We ran HSE06 on substitutional Pb on the Sb site in hexagonal Zr₅FeSb₃ (zirconium iron antimonide) (P6₃/mcm) (1/12 substitution) (remark: doubtful: it includes the strain energy of another functional's geometry) and found that its energy of substitution is 1.50 eV.

We ran r2SCAN+D3(BJ) on substitutional Sb on the Cd site in monoclinic CdZn₄SeTe₄ (Cm) (1/5 substitution) (remark: doubtful: it includes the strain energy of another functional's geometry) and found that its energy of substitution is 2.76 eV.

We ran PET-OMat-S (machine-learned potential) on substitutional As on the Se site (next to 1 Y) in monoclinic Ba₂YInSe₅ (barium yttrium indium selenide) (P2₁) (1/20 substitution) and found that its energy of substitution is 2.44 eV.

When Ir substituting for Pb in PbSe2 (I4/mcm) (1 in 8) is calculated with r2SCAN, the energy of substitution is 2.34 eV.

When substitutional Al on the Pt site in tetragonal Mg₂PtSn intermetallic (P4/mmm) (1/8 substitution) is calculated with r2SCAN, the energy of substitution is 1.89 eV.

We ran PBEsol on substitutional O on the F site in rhombohedral SrMnF₆ (strontium manganese fluoride) (R3̄m) (1/24 substitution) and found that its energy of substitution is 2.67 eV.

When substitutional Cd on the Ga site in orthorhombic Ti₄GaN₂ (titanium gallium nitride) (Cmcm) (1/6 substitution) is calculated with HSE06, the energy of substitution is 1.92 eV.

When substitutional In on the Zn site (site 2 of 3) in rhombohedral HgZn₃Se₂Te₂ (R3m) (1/12 substitution) is calculated with r2SCAN+rVV10 (remark: doubtful: it includes the strain energy of another functional's geometry), the energy of substitution is 0.93 eV.

We ran MS0 on substitutional Ti on the Pt site in hexagonal Pt₂B (platinum boride) (P6₃/mmc) (1/16 substitution) and found that its energy of substitution is -1.48 eV.

When substitutional Rb on the Ba site in hexagonal BaPt₂In intermetallic (P6₃/mmc) (1/8 substitution) is calculated with WC (remark: doubtful: it includes the strain energy of another functional's geometry), the energy of substitution is 1.97 eV.

When substitutional As on the O site (3-fold site) in rhombohedral HfNb₃O₆ (hafnium niobium oxide) (R3̄) (1/24 substitution) is calculated with r2SCAN+D3(BJ), the energy of substitution is 6.95 eV.

When Pd substituting for Pt in Pt2Cu2Al (R-3m) (1 in 14) is calculated with PBEsol, the energy of substitution is 0.00 eV.

We ran r2SCAN on substitutional Li on the Sn site in rock-salt SnSe (Fm3̄m) (1/16 substitution) (remark: doubtful) and found that its energy of substitution is -1.66 eV.

We ran r2SCAN on Ni substituting for Ti (15-fold site) in Ti5Si3 (P63/mcm) (1 in 20) and found that its energy of substitution is 1.65 eV.

When Cu substituting for Pt in L12 PtNi3 (Pm-3m) (1 in 8) is calculated with PBEsol, the energy of substitution is 0.44 eV.

We ran GAM on substitutional In on the Si site (next to 8 Nb and 2 Si) in monoclinic TaNb₄Si₃ (tantalum niobium silicide) (C2/c) (1/12 substitution) (remark: doubtful: it includes the strain energy of another functional's geometry) and found that its energy of substitution is 4.60 eV.